Relaxed structures from a DFT study of a Si vacancy near the interface of nitrided SiO2 on the polar faces of 4H-SiC

They can include metastable forms and reference structures, such as a clean host or a free molecule. Learned potentials proposed many of the starting structures, and made any amorphous part.

A periodic cell (C83H3N13O62Si121, charge -4), relaxed in r2SCAN:
282
Lattice="11.0972 0 0 -0.4268 11.089 0 -0.4669 -0.38 26.8402" pbc="T T T"
C 7.982 0.706 0.544
C 2.022 2.065 0.717
C 3.284 7.293 0.704
C 0.205 7.955 0.691
C 10.124 2.945 0.8
C 6.33 6.526 0.761
N 4.998 1.383 0.916
C 1.207 5.064 0.861
N 8.367 8.79 0.876
N 5.398 9.569 0.862
N 2.443 10.255 0.932
N 10.539 10.977 0.889
N 7.086 3.615 0.953
N 4.185 4.291 0.961
N 9.245 5.833 0.989
Si 9.728 1.138 1.334
Si 5.02 7.86 1.313
Si 1.991 8.557 1.35
Si 10.038 9.296 1.314
Si 7.097 10.007 1.277
Si 1.571 0.328 1.39
Si 6.671 1.911 1.368
Si 3.754 2.595 1.391
Si 8.766 4.144 1.446
Si 5.833 4.782 1.448
Si 2.936 5.517 1.448
Si 8.043 7.082 1.419
Si 4.131 10.765 1.385
Si 0.758 3.341 1.45
Si -0.164 6.258 1.482
C 9.68 1.141 3.215
C 6.707 1.86 3.235
C 4.987 7.779 3.206
C 1.991 8.5 3.223
C 10.117 9.246 3.201
C 7.124 10.035 3.186
C 1.573 0.384 3.253
C 3.707 2.597 3.261
C 0.74 3.341 3.295
C 8.821 4.095 3.29
C 5.848 4.838 3.293
C 2.875 5.567 3.296
C -0.125 6.298 3.311
C 7.974 7.063 3.276
C 4.136 10.74 3.251
Si 6.269 0.149 3.898
Si 3.28 0.878 3.931
Si 0.301 1.613 3.926
Si 8.401 2.36 3.909
Si 5.424 3.097 3.92
Si 10.538 4.571 3.943
Si 7.548 5.333 3.939
Si 4.574 6.065 3.927
Si 1.585 6.792 3.929
Si 9.686 7.547 3.924
Si 6.695 8.303 3.88
Si 3.702 9.015 3.888
Si 0.716 9.74 3.895
Si 8.835 10.495 3.866
Si 2.446 3.829 3.954
C 6.271 0.145 5.781
C 3.287 0.879 5.792
C 0.3 1.615 5.787
C 8.409 2.358 5.782
C 5.433 3.1 5.77
C 2.441 3.836 5.808
C 10.536 4.582 5.785
C 7.546 5.334 5.801
C 4.572 6.068 5.795
C 1.582 6.795 5.799
C 9.679 7.548 5.791
C 6.688 8.291 5.772
C 3.705 9.01 5.776
C 0.721 9.735 5.751
C 8.832 10.489 5.754
Si 9.702 1.125 6.416
Si 6.698 1.875 6.437
Si 8.833 4.094 6.424
Si 5.839 4.818 6.444
Si 2.863 5.552 6.44
Si -0.137 6.305 6.428
Si 7.974 7.056 6.43
Si 4.983 7.788 6.431
Si 1.992 8.523 6.443
Si 10.124 9.271 6.431
Si 7.126 10.011 6.419
Si 4.125 10.747 6.436
Si 1.584 0.389 6.489
Si 3.708 2.599 6.507
Si 0.738 3.335 6.505
C 1.556 0.245 8.25
C 9.697 1.117 8.273
C 6.723 1.852 8.314
C 3.854 2.642 8.268
C 0.608 3.466 8.273
C 8.783 4.101 8.283
C 5.837 4.852 8.32
C 2.869 5.558 8.297
C -0.145 6.356 8.292
C 7.971 7.057 8.313
C 4.989 7.785 8.314
C 2.019 8.498 8.328
C 10.091 9.273 8.312
C 7.123 10.001 8.304
C 4.138 10.732 8.312
Si 10.122 2.871 8.847
Si -0.059 -0.068 8.911
Si 8.006 0.645 8.924
Si 4.949 1.406 8.925
Si 7.105 3.599 8.922
Si 4.112 4.27 8.928
Si 1.135 5.068 8.869
Si 9.266 5.809 8.916
Si 6.268 6.549 8.937
Si 3.275 7.264 8.947
Si 0.287 8.051 8.936
Si 8.413 8.78 8.932
Si 5.407 9.512 8.94
Si 2.392 10.285 8.934
C 10.087 2.835 10.707
C 1.168 5.107 10.742
C -0.101 -0.097 10.837
C 7.998 0.632 10.831
C 5.011 1.357 10.84
C 2.081 2.033 10.846
C 7.136 3.597 10.83
C 9.272 5.803 10.829
C 6.278 6.545 10.843
C 8.418 8.779 10.837
C 4.147 4.32 10.859
C 3.283 7.266 10.866
C 0.283 8.023 10.861
C 5.419 9.484 10.85
C 2.434 10.212 10.869
Si 0.801 3.268 11.059
Si 1.623 0.437 11.427
Si 9.73 1.148 11.407
Si 6.699 1.867 11.424
Si 3.668 2.566 11.417
Si 8.877 4.054 11.41
Si 7.994 7.047 11.424
Si 7.125 10.004 11.44
Si 4.133 10.735 11.446
Si 5.85 4.811 11.457
Si 2.844 5.525 11.457
Si -0.107 6.267 11.457
Si 4.985 7.752 11.476
Si 1.991 8.502 11.475
Si 10.132 9.296 11.459
C 0.722 3.345 12.827
C 9.731 1.174 13.329
C 6.693 1.885 13.316
C 8.001 7.058 13.307
C 7.117 10.011 13.345
C 3.708 2.618 13.403
C 8.899 4.057 13.353
C 5.905 4.832 13.398
C 2.827 5.504 13.425
C -0.131 6.258 13.441
C 4.971 7.724 13.419
C 1.968 8.485 13.391
C 10.117 9.311 13.397
C 4.137 10.714 13.367
C 1.588 0.408 13.557
Si 6.257 0.161 13.93
Si 0.374 1.846 13.865
Si 8.418 2.362 13.907
Si 2.21 3.728 13.851
Si -0.37 4.381 13.866
Si 7.659 5.326 13.909
Si 9.685 7.582 13.939
Si 3.686 8.987 13.926
Si 8.818 10.561 13.929
Si 3.324 0.898 14.013
Si 5.42 3.125 13.976
Si 4.549 5.961 14.035
Si 6.701 8.266 13.959
Si 1.567 6.724 14.057
Si 0.722 9.764 14.072
C 0.728 3.318 15.169
H 6.72 8.257 15.447
O 7.936 5.448 15.548
O 8.403 2.199 15.567
O 3.499 8.923 15.569
O 8.572 10.735 15.588
N 6.317 0.403 15.701
O 3.656 0.965 15.663
O 4.56 5.687 15.705
N 9.519 7.757 15.678
N 5.412 3.103 15.773
N 1.624 6.778 15.874
N 0.74 9.413 15.854
Si 7.94 0.759 16.166
Si 5.078 1.465 16.282
H 0.712 3.294 16.261
Si 2.134 8.42 16.275
Si 8.983 6.309 16.418
Si 5.015 4.49 16.71
Si -0.612 8.751 16.7
O 10.338 5.429 16.754
Si 0.604 6.245 17.17
O 6.104 5.166 17.742
O 7.946 0.87 17.763
O 3.916 3.933 17.834
O 8.224 6.764 17.757
O 0.023 7.665 17.759
O 2.595 8.402 17.822
O 9.752 9.658 17.848
O 4.929 1.513 17.922
Si 6.871 6.348 18.507
O 1.158 5.646 18.618
Si 4.004 2.584 18.728
O 5.957 7.682 18.69
O 0.276 0.643 18.824
O 2.519 1.981 18.961
Si 7.629 0.393 19.25
Si 10.002 10.461 19.209
Si 2.467 8.845 19.341
O 6.035 10.346 19.325
O 2.069 10.414 19.381
Si 1.721 0.735 19.552
Si 5.535 8.844 19.73
O 9.004 -0.229 19.8
O 7.42 5.827 19.94
Si 0.674 6.383 20.009
O 3.946 8.787 19.995
O 7.403 1.737 20.126
O 10.129 6.228 20.123
O 1.438 7.838 20.107
O 4.608 2.802 20.215
O -0.387 9.81 20.564
Si 8.791 5.531 20.743
O 8.912 3.898 20.855
O 6.221 8.454 21.138
O 1.408 0.872 21.157
Si 7.905 2.71 21.327
O 1.168 5.657 21.385
Si 5.113 2.612 21.729
Si 0.201 10.684 21.82
O 6.534 3.385 21.892
O 5.438 1.073 22.146
O 8.561 6.133 22.217
O 7.597 10.421 22.157
O 8.637 1.837 22.483
Si 6.601 9.206 22.499
O 3.973 3.112 22.744
O 10.516 0.06 22.764
O 1.256 9.921 22.787
Si 8.958 0.333 23.005
Si 1.268 5.786 22.99
O 5.307 9.815 23.243
O 2.307 6.937 23.435
O 7.329 8.157 23.442
Si 5.282 0.245 23.534
O 1.829 4.378 23.524
Si 7.723 6.602 23.496
O 6.392 5.697 23.659
O -0.124 6.114 23.727
O 3.717 0.234 23.848
Si 3.172 3.66 24.032
Si 2.031 10.373 24.151
O 8.607 0.006 24.562
O 4.573 7.317 24.604
O 6.145 0.874 24.763
O 4.194 4.681 24.753
Si 5.283 5.872 24.82
O 8.63 6.536 24.804
Si 2.981 7.528 24.778
O 2.577 9.069 24.902
O 2.632 2.531 25.047
O 1.498 0.146 25.103
Si 10.118 6.045 25.112
O -0.059 2.162 25.201
O 8.276 2.356 25.329
O 9.965 4.459 25.436
Si 7.6 0.861 25.538
Si 1.413 1.657 25.703
Si 9.73 2.905 25.84
O 2.554 6.708 26.106
O -0.288 7.151 26.103
O 6.101 5.911 26.192
H 0.792 4.687 26.612

A periodic cell (C83H3N13O62Si121, charge -3, net moment 1 μB), relaxed in r2SCAN:
282
Lattice="11.0972 0 0 -0.4268 11.089 0 -0.4669 -0.38 26.8402" pbc="T T T"
C 7.98 0.709 0.55
C 2.02 2.068 0.724
C 3.28 7.296 0.709
C 0.202 7.958 0.696
C 10.122 2.948 0.806
C 6.329 6.528 0.765
N 4.995 1.387 0.926
C 1.205 5.066 0.869
N 8.366 8.795 0.884
N 5.395 9.574 0.87
N 2.441 10.259 0.942
N 10.537 10.981 0.899
N 7.085 3.618 0.963
N 4.182 4.293 0.972
N 9.242 5.835 0.997
Si 9.726 1.143 1.337
Si 5.018 7.864 1.311
Si 10.037 9.299 1.316
Si 7.094 10.012 1.278
Si 1.569 0.333 1.394
Si 6.669 1.914 1.371
Si 3.751 2.598 1.396
Si 8.765 4.147 1.449
Si 8.041 7.085 1.42
Si 1.987 8.561 1.353
Si 4.128 10.769 1.389
Si 0.757 3.343 1.454
Si 5.831 4.784 1.452
Si 2.933 5.52 1.452
Si -0.167 6.26 1.484
C 9.679 1.145 3.223
C 6.703 1.865 3.244
C 4.984 7.783 3.208
C 1.986 8.505 3.232
C 10.117 9.25 3.21
C 7.121 10.039 3.19
C 1.571 0.39 3.263
C 3.702 2.6 3.272
C 0.737 3.343 3.304
C 8.82 4.098 3.298
C 5.845 4.839 3.301
C 2.872 5.569 3.304
C -0.128 6.3 3.318
C 7.971 7.066 3.279
C 4.132 10.745 3.26
Si 6.267 0.152 3.899
Si 3.276 0.883 3.938
Si 0.299 1.617 3.932
Si 8.399 2.364 3.91
Si 5.417 3.099 3.927
Si 10.538 4.572 3.948
Si 7.545 5.337 3.938
Si 4.572 6.069 3.926
Si 1.582 6.796 3.93
Si 9.682 7.551 3.922
Si 6.691 8.307 3.878
Si 3.7 9.018 3.888
Si 0.714 9.749 3.902
Si 8.832 10.499 3.866
Si 2.442 3.832 3.961
C 6.268 0.147 5.786
C 3.282 0.884 5.809
C 0.298 1.621 5.803
C 8.405 2.361 5.786
C 5.423 3.102 5.787
C 2.436 3.838 5.823
C 10.536 4.582 5.797
C 7.543 5.338 5.802
C 4.569 6.072 5.798
C 1.579 6.799 5.802
C 9.676 7.553 5.792
C 6.685 8.294 5.772
C 3.702 9.014 5.779
C 0.719 9.747 5.77
C 8.828 10.492 5.757
Si 9.695 1.126 6.415
Si 6.696 1.875 6.435
Si 8.826 4.098 6.419
Si 5.837 4.825 6.441
Si 2.862 5.559 6.438
Si -0.141 6.312 6.423
Si 7.97 7.06 6.426
Si 4.981 7.791 6.428
Si 1.992 8.526 6.442
Si 10.117 9.275 6.429
Si 7.122 10.013 6.416
Si 4.125 10.747 6.436
Si 1.581 0.396 6.503
Si 3.702 2.603 6.518
Si 0.734 3.34 6.518
C 1.558 0.264 8.289
C 9.692 1.118 8.275
C 6.72 1.853 8.314
C 3.837 2.64 8.303
C 0.606 3.468 8.305
C 8.774 4.106 8.28
C 5.833 4.855 8.319
C 2.867 5.563 8.298
C -0.15 6.364 8.288
C 7.968 7.06 8.311
C 4.987 7.787 8.313
C 2.017 8.502 8.329
C 10.088 9.278 8.313
C 7.121 10.002 8.304
C 4.137 10.732 8.317
Si 10.099 2.874 8.838
Si -0.071 -0.071 8.917
Si 8.001 0.643 8.921
Si 4.957 1.402 8.924
Si 7.099 3.601 8.918
Si 4.115 4.283 8.93
Si 1.13 5.09 8.86
Si 9.261 5.814 8.911
Si 6.266 6.553 8.934
Si 3.276 7.268 8.944
Si 0.284 8.056 8.933
Si 8.409 8.781 8.93
Si 5.407 9.511 8.938
Si 2.396 10.277 8.937
C 10.069 2.833 10.698
C 1.168 5.122 10.733
C -0.109 -0.103 10.843
C 7.996 0.628 10.829
C 5.016 1.353 10.838
C 7.131 3.597 10.825
C 9.271 5.803 10.824
C 6.278 6.546 10.84
C 8.415 8.777 10.835
C 5.419 9.482 10.848
C 2.078 2.033 10.877
C 4.152 4.328 10.86
C 3.286 7.266 10.862
C 0.282 8.025 10.857
C 2.437 10.207 10.87
Si 0.767 3.3 10.978
Si 9.719 1.145 11.408
Si 6.707 1.867 11.424
Si 3.725 2.585 11.425
Si 8.867 4.057 11.403
Si 7.993 7.045 11.423
Si 7.124 10 11.441
Si 4.141 10.726 11.448
Si 1.604 0.374 11.463
Si 5.859 4.818 11.459
Si 2.845 5.532 11.458
Si -0.111 6.275 11.451
Si 4.987 7.75 11.477
Si 1.992 8.491 11.473
Si 10.123 9.286 11.46
C 0.762 3.303 12.769
C 9.734 1.166 13.324
C 6.699 1.879 13.312
C 8.909 4.047 13.338
C 8.005 7.052 13.302
C 7.12 10.005 13.344
C 3.714 2.605 13.377
C 5.914 4.828 13.395
C 2.832 5.497 13.418
C -0.122 6.246 13.427
C 4.975 7.718 13.417
C 1.973 8.475 13.383
C 10.119 9.303 13.393
C 4.144 10.706 13.361
C 1.599 0.397 13.512
Si 0.377 1.834 13.835
Si 2.221 3.721 13.823
Si -0.353 4.365 13.814
Si 6.263 0.156 13.933
Si 8.424 2.357 13.906
Si 7.672 5.321 13.908
Si 9.687 7.571 13.939
Si 3.691 8.979 13.924
Si 8.818 10.553 13.932
Si 3.338 0.886 13.999
Si 5.433 3.121 13.975
Si 4.556 5.956 14.036
Si 6.706 8.259 13.962
Si 1.572 6.716 14.06
Si 0.724 9.742 14.065
C 0.737 3.307 15.114
H 6.724 8.249 15.447
O 7.953 5.436 15.54
O 3.649 0.965 15.643
O 8.405 2.196 15.562
O 3.5 8.927 15.563
O 8.57 10.735 15.585
N 6.315 0.404 15.696
O 4.558 5.682 15.699
N 9.524 7.751 15.672
N 5.397 3.1 15.76
N 0.742 9.416 15.837
N 1.631 6.779 15.867
Si 7.939 0.758 16.171
H 0.706 3.296 16.203
Si 5.071 1.461 16.28
Si 2.138 8.422 16.276
Si 8.996 6.299 16.417
Si 5.015 4.489 16.712
O 10.357 5.423 16.736
Si -0.612 8.753 16.695
Si 0.614 6.245 17.172
O 6.113 5.165 17.727
O 0.03 7.668 17.745
O 7.941 0.873 17.763
O 3.919 3.93 17.831
O 8.233 6.754 17.751
O 2.593 8.408 17.818
O 9.758 9.662 17.839
O 4.919 1.511 17.913
Si 6.879 6.344 18.506
O 1.163 5.649 18.617
Si 4.001 2.583 18.733
O 5.968 7.679 18.683
O 0.279 0.639 18.819
O 2.516 1.982 18.956
Si 10.006 10.458 19.209
Si 7.629 0.389 19.254
Si 2.47 8.847 19.344
O 6.034 10.344 19.316
O 2.076 10.416 19.378
Si 1.722 0.734 19.555
Si 5.541 8.84 19.727
O 9.004 -0.239 19.792
O 7.426 5.82 19.934
Si 0.678 6.381 20.015
O 3.951 8.778 19.986
O 7.407 1.733 20.128
O 10.133 6.223 20.12
O 1.438 7.838 20.101
O 4.61 2.797 20.214
O -0.383 9.809 20.562
Si 8.795 5.526 20.745
O 8.916 3.895 20.855
O 6.227 8.454 21.134
O 1.409 0.87 21.157
Si 7.907 2.709 21.33
O 1.174 5.659 21.39
Si 5.114 2.613 21.733
Si 0.201 10.683 21.823
O 6.535 3.387 21.889
O 5.438 1.074 22.15
O 8.561 6.132 22.216
O 7.596 10.424 22.157
O 8.636 1.838 22.488
Si 6.602 9.207 22.497
O 3.974 3.115 22.746
O 10.515 0.059 22.764
O 1.255 9.921 22.791
Si 8.958 0.334 23.007
Si 1.273 5.786 22.997
O 5.306 9.813 23.241
O 2.314 6.935 23.442
O 7.33 8.158 23.44
Si 5.281 0.243 23.535
O 1.828 4.377 23.53
Si 7.723 6.604 23.495
O 6.391 5.7 23.663
O -0.12 6.117 23.732
O 3.717 0.233 23.852
Si 3.174 3.661 24.036
Si 2.03 10.372 24.156
O 8.609 0.008 24.566
O 4.574 7.319 24.628
O 6.144 0.871 24.768
O 4.194 4.682 24.76
Si 5.284 5.871 24.826
O 8.63 6.537 24.805
Si 2.981 7.529 24.787
O 2.573 9.069 24.911
O 1.499 0.146 25.111
O 2.635 2.533 25.054
Si 10.118 6.049 25.113
O -0.059 2.164 25.209
O 8.274 2.359 25.338
O 9.966 4.463 25.446
Si 7.599 0.863 25.538
Si 1.415 1.659 25.705
Si 9.729 2.909 25.843
O 2.545 6.71 26.116
O -0.292 7.153 26.112
O 6.104 5.902 26.2
H 0.789 4.688 26.62

A periodic cell (C83H3N13O62Si121, charge -3, net moment 1 μB), relaxed in r2SCAN:
282
Lattice="11.0972 0 0 -0.4268 11.089 0 -0.4669 -0.38 26.8402" pbc="T T T"
C 7.973 0.709 0.565
C 2.006 2.074 0.742
C 3.27 7.293 0.732
C 0.191 7.955 0.719
C 10.113 2.953 0.828
C 6.323 6.528 0.782
N 4.986 1.394 0.943
C 1.193 5.066 0.897
N 8.359 8.797 0.903
N 5.383 9.576 0.88
N 10.528 10.982 0.92
N 7.075 3.622 0.986
N 4.17 4.294 0.997
N 9.236 5.833 1.021
N 2.428 10.257 0.958
Si 5.008 7.865 1.317
Si 10.032 9.3 1.332
Si 7.084 10.017 1.283
Si 1.562 0.34 1.412
Si 9.716 1.153 1.357
Si 6.664 1.918 1.387
Si 3.733 2.596 1.415
Si 8.037 7.086 1.433
Si 1.974 8.559 1.37
Si 4.116 10.775 1.4
Si 0.743 3.345 1.477
Si 8.761 4.141 1.476
Si 5.821 4.784 1.47
Si 2.917 5.519 1.479
Si -0.174 6.256 1.514
C 9.668 1.151 3.246
C 4.974 7.78 3.217
C 10.115 9.253 3.233
C 7.114 10.042 3.197
C 1.561 0.401 3.282
C 6.685 1.873 3.269
C 3.679 2.603 3.296
C 0.723 3.347 3.333
C 8.817 4.101 3.332
C 5.832 4.833 3.326
C 2.853 5.568 3.336
C 7.96 7.068 3.295
C 1.971 8.514 3.258
C 4.126 10.743 3.274
C -0.139 6.296 3.354
Si 6.261 0.154 3.899
Si 3.268 0.882 3.925
Si 8.386 2.366 3.918
Si 5.386 3.097 3.949
Si 7.534 5.339 3.946
Si 4.558 6.065 3.935
Si 1.571 6.801 3.944
Si 9.673 7.554 3.932
Si 6.682 8.309 3.878
Si 3.691 9.017 3.89
Si 0.709 9.771 3.922
Si 8.827 10.503 3.871
Si 0.288 1.626 3.965
Si 2.415 3.831 4.01
Si 10.536 4.568 3.993
C 6.268 0.148 5.787
C 3.281 0.88 5.809
C 0.289 1.64 5.838
C 8.389 2.366 5.804
C 5.388 3.093 5.84
C 7.516 5.344 5.814
C 4.56 6.076 5.806
C 1.572 6.813 5.824
C 9.668 7.572 5.805
C 6.678 8.297 5.776
C 3.7 9.011 5.782
C 0.725 9.775 5.822
C 8.818 10.491 5.759
C 2.394 3.833 5.885
C 10.504 4.611 5.865
Si 9.684 1.119 6.409
Si 6.684 1.866 6.448
Si 8.798 4.109 6.422
Si 5.815 4.826 6.441
Si 2.856 5.563 6.444
Si -0.15 6.336 6.433
Si 7.962 7.066 6.423
Si 4.981 7.792 6.428
Si 10.113 9.292 6.428
Si 7.118 10.01 6.414
Si 4.138 10.733 6.422
Si 1.573 0.439 6.466
Si 3.655 2.6 6.488
Si 2.001 8.536 6.459
Si 0.596 3.41 6.789
C 9.631 1.054 8.274
C 6.678 1.846 8.326
C 8.765 4.123 8.277
C 5.802 4.796 8.323
C 2.921 5.624 8.306
C -0.158 6.385 8.291
C 7.972 7.06 8.313
C 5.006 7.783 8.316
C 2.028 8.554 8.345
C 10.146 9.314 8.315
C 7.126 9.985 8.305
C 4.18 10.696 8.291
C 1.652 0.497 8.353
C 3.614 2.522 8.373
Si 10.084 2.821 8.667
Si 1.178 5.114 8.745
Si -0.079 -0.032 8.928
Si 7.964 0.621 8.925
Si 7.101 3.577 8.924
Si 4.076 4.29 8.948
Si 9.268 5.818 8.908
Si 6.259 6.534 8.934
Si 0.315 8.066 8.942
Si 8.431 8.793 8.929
Si 5.436 9.486 8.932
Si 4.909 1.331 8.962
Si 3.297 7.31 8.953
Si 2.467 10.352 8.978
C 2.59 1.546 9.136
C 2.132 2.007 10.534
C 10.128 2.836 10.589
C 1.188 5.108 10.675
C -0.082 -0.091 10.838
C 8.006 0.626 10.828
C 7.149 3.587 10.82
C 9.289 5.803 10.81
C 6.291 6.537 10.838
C 8.437 8.778 10.832
C 5.438 9.477 10.85
C 5.027 1.348 10.852
C 4.156 4.319 10.861
C 3.303 7.274 10.866
C 0.302 8.028 10.856
C 2.454 10.213 10.886
Si 0.798 3.304 10.957
Si 9.736 1.162 11.372
Si 6.724 1.863 11.427
Si 3.729 2.573 11.429
Si 8.902 4.044 11.351
Si 2.848 5.539 11.442
Si -0.083 6.268 11.42
Si 8.013 7.04 11.411
Si 7.143 9.997 11.443
Si 1.632 0.392 11.468
Si 5.878 4.809 11.454
Si 5.006 7.746 11.48
Si 2.008 8.491 11.479
Si 10.145 9.287 11.454
Si 4.161 10.719 11.463
C 0.81 3.266 12.73
C 9.756 1.168 13.296
C 6.717 1.872 13.31
C 8.943 4.033 13.294
C 8.027 7.045 13.289
C 7.141 9.998 13.345
C 3.719 2.591 13.357
C 5.934 4.817 13.385
C 2.849 5.488 13.405
C -0.096 6.231 13.4
C 4.997 7.71 13.418
C 1.994 8.468 13.384
C 10.141 9.3 13.382
C 4.168 10.695 13.369
C 1.624 0.4 13.486
Si 0.393 1.824 13.818
Si 2.241 3.715 13.809
Si -0.323 4.349 13.766
Si 6.287 0.149 13.937
Si 8.447 2.353 13.885
Si 7.704 5.308 13.882
Si 9.711 7.559 13.922
Si 3.713 8.967 13.93
Si 8.841 10.553 13.919
Si 3.361 0.875 13.995
Si 5.451 3.113 13.965
Si 4.575 5.947 14.028
Si 6.73 8.249 13.96
Si 1.59 6.707 14.052
Si 0.745 9.734 14.055
C 0.753 3.3 15.08
H 6.752 8.236 15.445
O 8.429 2.202 15.542
O 7.99 5.413 15.514
O 3.665 0.961 15.636
O 3.519 8.918 15.565
O 8.596 10.749 15.571
N 6.338 0.407 15.697
N 5.399 3.095 15.747
O 4.568 5.675 15.688
N 9.548 7.742 15.654
N 0.76 9.417 15.826
N 1.644 6.772 15.861
Si 7.964 0.768 16.165
H 0.711 3.299 16.168
Si 5.087 1.458 16.279
Si 2.152 8.414 16.272
Si 9.018 6.287 16.4
Si 5.025 4.486 16.706
O 10.379 5.414 16.729
Si -0.597 8.752 16.684
Si 0.629 6.242 17.174
O 6.128 5.165 17.711
O 8.244 6.747 17.724
O 0.044 7.667 17.733
O 7.965 0.887 17.757
O 3.932 3.926 17.826
O 2.601 8.4 17.814
O 9.775 9.661 17.828
O 4.932 1.513 17.908
Si 6.893 6.346 18.492
O 1.171 5.651 18.623
Si 4.009 2.58 18.733
O 5.984 7.682 18.668
O 0.285 0.638 18.815
O 2.523 1.975 18.942
Si 7.64 0.391 19.245
Si 10.016 10.454 19.206
Si 2.48 8.844 19.34
O 6.041 10.348 19.29
O 2.082 10.413 19.364
Si 1.728 0.731 19.55
Si 5.555 8.845 19.713
O 9.008 -0.254 19.779
O 7.439 5.825 19.92
Si 0.684 6.382 20.025
O 3.965 8.778 19.972
O 7.419 1.73 20.125
O 10.138 6.225 20.121
O 1.446 7.839 20.097
O 4.608 2.791 20.217
O -0.374 9.811 20.561
Si 8.798 5.527 20.747
O 8.916 3.895 20.85
O 6.243 8.467 21.12
O 1.421 0.868 21.151
Si 7.907 2.71 21.331
O 1.173 5.671 21.404
Si 5.111 2.612 21.741
Si 0.206 10.687 21.826
O 6.532 3.389 21.88
O 5.438 1.075 22.155
O 8.552 6.125 22.217
O 7.602 10.433 22.159
O 8.634 1.846 22.494
Si 6.609 9.213 22.492
O 10.516 0.072 22.756
O 3.971 3.115 22.753
O 1.254 9.928 22.8
Si 8.96 0.342 23.017
Si 1.269 5.789 23.014
O 5.308 9.811 23.23
O 7.335 8.159 23.43
Si 5.283 0.239 23.541
O 1.824 4.374 23.531
Si 7.719 6.602 23.501
O 2.312 6.934 23.462
O 6.382 5.708 23.674
O -0.123 6.118 23.749
O 3.719 0.23 23.858
Si 3.168 3.66 24.046
Si 2.027 10.377 24.17
O 8.612 0.012 24.572
O 4.567 7.32 24.657
O 6.148 0.863 24.771
O 4.187 4.684 24.766
Si 5.279 5.871 24.844
O 8.626 6.537 24.809
Si 2.973 7.529 24.811
O 2.566 9.071 24.922
O 1.498 0.153 25.122
O 2.624 2.535 25.064
Si 10.111 6.048 25.133
O -0.072 2.159 25.218
O 8.27 2.359 25.354
O 9.961 4.463 25.46
Si 7.6 0.862 25.553
Si 1.403 1.665 25.723
Si 9.724 2.91 25.866
O 2.528 6.712 26.137
O -0.306 7.151 26.134
O 6.098 5.889 26.217
H 0.776 4.689 26.647
